First-principles data

CHF3 (space group R3m)
functional: HSE06 hybrid DFT
computed smallest direct gap: 11.52 eV

Hf(CO3)2 (space group Pbcn), no spin
functional: r²SCAN+rVV10
ρ: 4.28 g/cm³
cohesive energy Ec: 6.53 eV per atom

SrRuO4 (space group Pbcm)
functional: r2SCAN meta-GGA
E_f: -1.76 eV per atom

Mg2SiB48C2 (space group C222)
functional: r2SCAN meta-GGA
ρ: 2.60 g/cm³
ΔE vs. competing phases: -3 meV per atom
cohesive energy Ec: 6.15 eV per atom

ScPdAs (space group F-43m)
functional: r2SCAN meta-GGA
ρ: 6.64 g/cm³
ΔE vs. competing phases: 70 meV per atom
cohesive energy Ec: 4.81 eV per atom

NiMnTi2N4 (space group P4/mmm)
functional: r2SCAN meta-GGA
ρ: 5.98 g/cm³
ΔE vs. competing phases: 33 meV per atom
cohesive energy Ec: 5.66 eV per atom
electronic density of states at the Fermi level N(EF): 0.18 per eV per atom

Mo3CrRh12 (space group P-6m2)
functional: r2SCAN meta-GGA
total magnetic moment per atom: 0.00 μB/atom

In4W8O27 (space group Cmm2), (001) surface
functional: r2SCAN meta-GGA
γ_surf: 0.43 J m-2